First-principles data

Formula	Space group	System	Theory	Remark	Result
YCuOS	Pmm2, no. 25	-	GGA-PBEsol	-	lattice constant a 3.818 Å; lattice constant b 4.229 Å; lattice constant c 4.114 Å; density 5.013 g/cm³; mean distance to the nearest neighbour 2.155 Å; shortest distance from Cu to its first shell of neighbours 2.074 Å
La$_2$NiS$_4$	I4/mmm, no. 139	uniaxial strain ε = -3% along [001]	GGA-PBE	-	lattice constant a 4.732 Å; lattice constant c 14.28 Å; density 4.825 g/cm³; mean distance to the nearest neighbour 2.623 Å; shortest distance from Ni to its first shell of neighbours 2.366 Å; longest distance from Ni to its first shell of neighbours 2.366 Å
Fe$_2$Co$_3$PtNi$_6$	Pm, no. 6	biaxially strained by +1% in the (010) plane	GGA-PBEsol	-	longest distance from Co to its first shell of neighbours 2.649 Å; strain normal to the (010) plane -1.246 %
CoFe2Ni	Pmm2	on the lattice of CoPd2Ni	GGA-PBE	-	calculated band gap 0.0 eV
BAlN$_2$	P3m1, no. 156	-	WC	-	calculated band gap 3.9 eV
In$_2$B$_2$N$_3$P	P3m1, no. 156	-	GGA-PBEsol	-	density 5.551 g/cm³; mean distance to the nearest neighbour 1.761 Å; lattice constant a 3.220 Å; lattice constant c 10.81 Å; mean distance from the In site to its first shell of neighbours 2.104 Å
HfTa$_2$N$_3$	P$\bar{3}$m1, no. 164	-	PET-MAD-S 1.6 (machine-learned potential)	-	lowest optical phonon at the zone centre (negative if imaginary) 91.82 cm⁻¹
MnFePtNi	Pmmm	-	LDA (VWN)	doubtful	mean Fermi velocity 2.609 10⁵ m/s